Mg₂YPd₄Al (R-3m) | PBEsol (remark: without LO-TO splitting) | top zone-centre optical mode: 321 cm⁻¹